DFT results

| Crystal | Space group | Case | Theory | Remark | Result | experimental value |
|---|---|---|---|---|---|---|
| WRh2Cu | I4/mmm | (100) surface, 3.9 Å film | DFT-PBEsol | - | specific surface energy 2.76 J/m^2 | - |
| Sn5GeSe6 | C2/m | neutral Sn-on-Se antisite (site 2 of 2), 36-atom cell, from the pure elements | DFT-r2SCAN | doubtful | formation energy E_f 1.50 eV | - |
| CaCr2HfO6 | R3 | - | HISS | - | calculated max. energy gap near EF 5.745 eV; calculated electronic gap between occupied and empty levels 5.745 eV; maximum site-projected spin moment 2.603 μB | - |
| Cu₄Ga₃O₈Sc | P2/m, monoclinic | point defect Cd_Ga (site 3 of 3), 1 in 6 | r2SCAN+D3(BJ)-ATM | - | calculated max. energy gap near EF 1.391 eV; calculated electronic gap between occupied and empty levels 0.000 eV | - |
| L12 TiIr3 | Pm-3m | (311) surface, 6.9 Å film | PET-MAD-S 1.6 (machine-learned potential) | - | specific surface energy 3.28 J/m^2 | - |
| BMg₂ | P3̄m1, trigonal | - | DFT-HSE06 | - | average volume per atom 15.8 Å³ per atom | - |
| Ni₂PdSe₂ | C2/m, monoclinic | point defect Pt_Ni, 1 in 16 | PET-OMat-S (machine-learned potential) | - | substitution energy 0.48 eV | - |
| Si₇Sn₅ | Pmm2, orthorhombic | point defect V_Si⁰ (site 3 of 7), 24-atom cell, Sn-rich | mBEEF | doubtful: it includes the strain energy of another functional's geometry | formation energy E_f 2.90 eV | - |
| La2Ni2Ga | C2/c | (010) surface, 5.5 Å film | DFT-r2SCAN | - | average nearest-neighbor distance 2.500 Å; height difference between the highest and lowest nuclei in the film 4.377 Å; shortest interatomic distance 2.311 Å | - |
| ordered Si₀.₅Sn₀.₅ | P6₃mc, hexagonal | (112̄0)-oriented surface, 6.3 Å film, hydrogen-capped | r2SCAN+rVV10 | - | EA 3.00 eV | - |
| IrPt | P4/nmm, tetragonal | (100)-oriented surface, 8.2 Å film | r2SCAN+SOC | - | specific surface energy 2.57 J/m^2 | - |
| NSc₂SnTi | P4/mmm, tetragonal | point defect La_Sc, 1 in 12 | DFT-r2SCAN | - | substitution energy 1.41 eV | - |
| ScTl2BiS4 | P2/m | Cd substituting for Bi, 1 in 4 | mBEEF | doubtful: it includes the strain energy of another functional's geometry | substitution energy 0.39 eV | - |
| PdIn6 | P4/mmm | neutral In interstitial, 28-atom cell | DFT-r2SCAN | - | maximum host-atom displacement Δr_max 0.266 Å | - |
| LiNa₅O₆ | R32, rhombohedral | - | optB88-vdW | - | formation energy per atom -1.29 eV per atom | - |
| C₂CuF₆O₆S₂ | P1̄, triclinic | 2D sheet, 1 layer | r2SCAN+D4 | - | ionization energy 6.89 eV | - |
| TaTe₈V₃ | P6̄m2, hexagonal | point defect Sb_Te (site 4 of 4), 1 in 24 | MACE-MPA-0 (machine-learned potential) | doubtful: it includes the strain energy of another functional's geometry | substitution energy 0.61 eV | - |
| Ru3PdAl4 | Pmmm | neutral Pd-on-Al antisite (next to 6 Al, 2 Pd and 6 Ru), 32-atom cell, from the pure elements | r2SCAN+D3(BJ) | - | formation energy E_f 2.64 eV | - |
| Hg₇MgS₂Te₆ | Pm, monoclinic | - | PET-OMat-S (machine-learned potential) | - | compression modulus 28 GPa | - |
| Pt₄Th₃ | R3̄, rhombohedral | point defect V_Pt⁰ (site 3 of 3), 28-atom cell, Th-rich | DFT-PBEsol | - | formation energy E_f 0.44 eV | - |
| KSTl | P2₁/m, monoclinic | point defect K_Tl⁰, 36-atom cell, from the pure elements | DFT-HSE06 | - | formation energy E_f -0.89 eV | - |
| AsSb₂Te₆Tl₃ | C2/m, monoclinic | - | DFT-PBEsol | doubtful: it relaxed to a cell whose proportions differ from the given one's by over 8% | compression modulus 37 GPa | - |
| Heusler AlCo₂Ta | - | point defect Pd_Co, 1 in 16 | DFT-r2SCAN | - | a-axis lattice constant 5.954 Å; mean dopant–neighbour distance over the 8 closest atoms 2.640 Å; relative variation of the volume per atom 1.666 % | - |
| Ni2Si | P-62m | (10-10) surface, 16.6 Å film | DFT-HSE06 | - | calculated band gap 0.00 eV | bulk Ni2Si (Pnma): band gap = 0 eV (metallic, no gap) |
| AlMo₄Nb₅ | P4/mmm, tetragonal | (110)-oriented surface, 6.9 Å film | DFT-r2SCAN | - | average nearest-neighbor distance 2.714 Å; height difference between the highest and lowest nuclei in the film 5.067 Å; shortest interatomic distance 2.678 Å | - |
| MoIr2 | I41/amd | (001) surface, 5.8 Å film | r2SCAN+SOC | doubtful: it includes the strain energy of another functional's geometry | specific surface energy 3.61 J/m^2 | - |
| Rb₂Te₅ | C2/m, monoclinic | (001)-oriented surface, 5.1 Å film | r2SCAN+rVV10 | - | ionization energy 3.47 eV | - |
| HfS₃Se₃TiZr | R3, rhombohedral | - | r2SCAN+D3(BJ) | - | formation energy per atom -1.62 eV per atom | - |
| LiPtSn | F-43m | - | DFT-r2SCAN | - | compression modulus 88 GPa | - |
| InPO4 | I41/amd | Sn substituting for In, 1 in 6 | PET-OMat-S+D3(BJ) (machine-learned potential) | - | substitution energy 1.16 eV | - |
| N₂SrTi | P4/nmm, tetragonal | (100)-oriented surface, 13.5 Å film | vdW-DF3-opt2 | - | EA 2.50 eV | - |
| ordered LaGa₀.₅Al₂.₅ | Amm2, orthorhombic | (010)-oriented surface, 6.6 Å film | N12 | - | calculated band gap 0.00 eV | - |